{"compound": "HfNb3CN2", "space_group": "C2", "system": "Mo substituting for Nb (site 3 of 3), 1 in 15", "method": "PET-OMat-S (machine-learned potential)", "ΔE_sub [eV]": 0.99}
{"compound": "MgCuP", "space_group": "P-62m", "method": "BEEF-vdW", "remark": "doubtful: it includes the strain energy of another functional's geometry", "ΔEf [eV per atom]": -0.41}